First-principles data

At the HSE06 on r²SCAN geometries level, Mo_Si at the extrinsic Frank partial in cubic Si (silicon) (space group Fd-3m) (Burgers vector 1/3⟨111⟩, line along ⟨110⟩, fault plane (111), core structure: 5/7 ring, with every atom fourfold, one defect per 15.4 Å of line) (remark: the same calculation in r2SCAN missed its lab check) shows a defect–dislocation binding energy at E_F = E_V + 0.19 eV, positive for attraction of 1.75 eV and a defect–dislocation binding energy at E_F = E_V + 0.8 eV, positive for attraction of 1.59 eV.
According to DFT (r2SCAN), tin on the indium sublattice at the P-core 30° Shockley partial dislocation in cubic InP (indium phosphide) (space group F-43m) (Burgers vector 1/6⟨112⟩, line along ⟨110⟩, glide plane (111), core structure: glide set, with its core atoms paired along the line, one defect per 16.7 Å of line) (remark: this method missed its lab check in Si; only the best place tried, as it's hardly bound or is repelled; includes the potential of a charged line, which depends on the cell) has a defect–dislocation interaction energy at defect charge q = +1, with attraction counted as positive of 0.02 eV.
At the DFT (r2SCAN) level, O substituting for C at the C core of an intrinsic (vacancy-type) Frank partial in hexagonal SiC (silicon carbide) (space group P63mc) (4H polytype, Burgers vector 1/4[0001], line along ⟨11-20⟩, fault plane (0001), lowest core structure found, one defect per 12.3 Å of line) (remark: this method missed its lab check in Si) shows a defect–dislocation binding energy at E_F = E_V + 0.57 eV, positive for attraction of 1.68 eV and a defect–dislocation binding energy at E_F = E_V + 1.74 eV, positive for attraction of 3.33 eV.
At the DFT (r2SCAN) level, As-site P in the core of the 90° As-core Shockley partial in cubic GaAs (gallium arsenide) (space group F-43m) (Burgers vector 1/6⟨112⟩, line along ⟨110⟩, glide plane (111), core structure: glide set, with the double-period reconstruction, one defect per 16.0 Å of line) (remark: this method missed its lab check in Si) shows a defect–dislocation interaction energy at defect charge q = 0, with attraction counted as positive of 0.15 eV.